formula & symmetry & method & remark & ΔE$_{mix}$ vs. I$\bar{4}$2m CsTl$_{2}$NbTe$_{4}$ and I$\bar{4}$2m CsTl$_{2}$NbSe$_{4}$ [meV/atom] \\
\hline
monoclinic CsTl$_{2}$NbTeSe$_{3}$ & Cm & DFT (LDA) & doubtful: it includes the strain energy of another functional's geometry & -5.662 \\